trigonal As4Cu2Mg2Sr3 in #164, vacant arsenic site, Wyckoff 2d, x = 1/3, y = 2/3, z = 0.61, chemical potentials most favourable to this defect / r2SCAN with HSE06 band edges / formation energy with Fermi level in mid gap: 2.38 eV
Mg3CdTe4 in P-43m, Cd on Mg's site, in the growth that favours it most / r2SCAN+rVV10 with HSE06 band edges / formation energy with Fermi level at valence band top (charge +2): 0.61 eV / formation energy with Fermi level at valence band top (charge 0): 0.01 eV